Simulation summary

Q: What does transition-state theory on optB88-vdW//r²SCAN+rVV10 give for the reaction [C6H13S]* + HfCp(NMe2)3 → NMe2* + [C6H13S]Hf(C5H5)(NMe2)2 (HfCp(NMe2)3 = (cyclopentadienyl)tris(dimethylamido)hafnium) at a full inhibitor layer of hexanethiol (bound by HexSH + OH* → C6H13S* + H2O; 4.2 per nm²), less one molecule per cell, on amorphous HfO2 with 6.7 OH/nm² (supercell area 1.19 nm², p_gas = 10 Pa) (remark: not checked against measurements; from a constrained structure, not a true saddle; one patch of a glass that a learned potential made; with estimated vibrations)?
A: The common logarithm of the net per-site reaction rate in s⁻¹ at 150 °C, competition from other reactions ignored is -13.8, the common logarithm of the net per-site reaction rate in s⁻¹ at 250 °C, competition from other reactions ignored is -12.5 and the common logarithm of the net per-site reaction rate in s⁻¹ at 350 °C, competition from other reactions ignored is -11.6.

Task: estimate the transition-state theory on ωB97M-V//r²SCAN+rVV10 result for the reaction OH* + Hthd → thd* + H2O (Hthd = 2,2,6,6-tetramethyl-3,5-heptanedione (enol)) on amorphous SiO2 with 4.1 OH/nm² (supercell area 1.45 nm², p_gas = 10 Pa) (remark: r2SCAN+rVV10 missed its lab check on sticking probabilities; one patch of a glass that a learned potential made; the slab has a lower form).
Answer: common logarithm of the net per-site reaction rate in s⁻¹ at 150 °C, competition from other reactions ignored -3.2, common logarithm of the net per-site reaction rate in s⁻¹ at 250 °C, competition from other reactions ignored -2.7, common logarithm of the net per-site reaction rate in s⁻¹ at 350 °C, competition from other reactions ignored -2.7 and common logarithm of the net per-site reaction rate in s⁻¹ at 450 °C, competition from other reactions ignored -2.6